When Al on Hf's site next to Si on Hf's site in HfZrO4 in Pc (polar orthorhombic phase, Hf and Zr in alternate (001) planes, charge 0, spin 1/2, about C1 symmetry, nucleus: Si with 4 O at 1.67 to 1.70 Å, part of the defect, 2.86 Å from the atom with the most spin) is calculated with DFT-HSE06 (remark: a lower, rearranged state exists), the site spin magnetisation (Voronoi-cell integration) is -0.001 electrons and the p contribution to the site's PAW-sphere spin magnetisation is -0.001 electrons.

We ran PBEsol on HSE06 geometries on an Ir substitutional on In (Ir_In) in cubic In2O3 (charge +3, spin 3/2, on the In site with 6 O at a mean 2.18 Å, about S6 symmetry, nucleus: Ir with 6 O at 1.93 Å, part of the defect and with the most spin) and found that its site spin magnetisation (Voronoi-cell integration) is 1.351 electrons.

We ran r2SCAN on HSE06 geometries on Sc on Hf's site next to Ti on Hf's site in HfO2 in Pca21 (charge 0, spin 1/2, about C1 symmetry, nucleus: Hf with 7 O at 2.02 to 2.30 Å, 2.3 Å from the atom with the most spin) (remark: a lower, rearranged state exists; the electron may be partly the host's own) and found that its site spin magnetisation (Voronoi-cell integration) is -0.010 electrons.

When a S–S defect pair (S_P–S_P) in gallium phosphide GaP (charge +1, spin 1/2, about C2v symmetry, nucleus: Ga with 2 P at 2.39 to 2.40 Å and 2 S at 2.53 Å, with the most spin) is calculated with DD-PBE0 on HSE06 geometries (remark: this charge is never the stable one), the site spin magnetisation (Voronoi-cell integration) is 0.293 electrons.

When a Si–N defect pair (Si_Y–N_O) in cubic Y2O3 in Ia-3, No. 206 (charge -1, spin 1/2, on the Y site with 6 O at a mean 2.28 Å, about C1 symmetry, nucleus: Y with 6 O at 2.22 to 2.78 Å, 3.89 Å from the atom with the most spin) is calculated with r2SCAN on HSE06 geometries (remark: this charge is never the stable one), the site spin magnetisation (Voronoi-cell integration) is 0.214 electrons.

When B on Ga's site next to O on As's site in zinc-blende GaAs in F-43m (charge 0, spin 1/2, about C3v symmetry, nucleus: Ga with 4 As at 2.45 to 2.46 Å, 6.51 Å from the atom with the most spin, mean of 3 alike) is calculated with DFT-HSE06 (remark: this charge is never the stable one), the site spin magnetisation (Voronoi-cell integration) is 0.002 electrons, the s-projected spin magnetization within the atom's PAW sphere is 0.001 electrons and the p contribution to the site's PAW-sphere spin magnetisation is 0.001 electrons.

When Tc on Al's site in α-Al2O3 in R-3c (charge +3, spin 1/2, about C1 symmetry, nucleus: Tc with 6 O at 1.76 to 1.97 Å, part of the defect and with the most spin) is calculated with DD-PBE0 on HSE06 geometries, the site spin magnetisation (Voronoi-cell integration) is 0.777 electrons.

When a Ru substitutional on Si (Ru_Si) in 4H-SiC (4H polytype, charge -1, spin 1/2, on the hexagonal site of Si, about Cs symmetry, nucleus: Si with 4 C at 1.87 to 1.90 Å, 3.09 Å from the atom with the most spin, mean of 2 alike) is calculated with DFT-HSE06, the site spin magnetisation (Voronoi-cell integration) is 0.008 electrons, the s-projected spin magnetization within the atom's PAW sphere is 0.001 electrons and the p contribution to the site's PAW-sphere spin magnetisation is 0.002 electrons.